ordered Mg<sub>0.75</sub>Zn<sub>0.25</sub>O (Cmmm, orthorhombic), (001) in-plane biaxial strain of -2% by SCAN+rVV10 => strain-induced change in total energy 9.924 meV atom⁻¹, ⟨σ<sub>∥</sub>⟩ (tension positive) -8.607 GPa
NaInSnF6 (P312), +1% biaxial strain in the (0001) plane by WC => lowest q = 0 optical phonon frequency ν<sub>opt</sub> (minus sign if imaginary) 52.07 cm^-1
VWTa<sub>2</sub> (P4/mmm, tetragonal) by PBEsol => resistivity ρ at 300 K 12.0 μΩ cm
Sr<sub>3</sub>BaH<sub>6</sub>Br<sub>2</sub> (Cm, monoclinic) by RPA@r2SCAN => formation energy per atom -1.16 eV atom⁻¹
ZrHfBa<sub>2</sub>O<sub>6</sub> (Fm-3m, cubic), (001) in-plane biaxial strain of -1% by PBEsol (remark: without LO-TO splitting) => top zone-centre optical mode 832 cm^-1
Pd<sub>2</sub>Ta (I4/mmm, tetragonal) by r2SCAN => lattice parameter along the a axis 3.353 Å, length of lattice vector c 8.423 Å, ρ 13.81 g/cm³, mean nearest-neighbor separation 2.738 Å
Pt<sub>2</sub>ZrSSe<sub>5</sub> (P3m1, trigonal) by rVV10 (remark: without LO-TO splitting) => top zone-centre optical mode 292 cm^-1
Ga<sub>2</sub>SrP<sub>2</sub> (R-3m, rhombohedral) by optB88-vdW (remark: without LO-TO splitting) => top zone-centre optical mode 306 cm^-1
Ta2Ga (P63/mmc) by vdW-DF3-opt2 => density of states N(E) averaged over approximately E<sub>F</sub> ± 0.2 eV 0.744 states/eV per atom
ZrLi<sub>3</sub>NaSe<sub>4</sub> (P-43m, cubic) by HLE16 => computed band gap E<sub>g</sub> 3.03 eV
GaLiSTe (Cc, monoclinic) by PBEsol => cell volume per atom 24.1 Å³/atom
NaBO2 (C2/c) by rVV10 => computed band gap E<sub>g</sub> 4.60 eV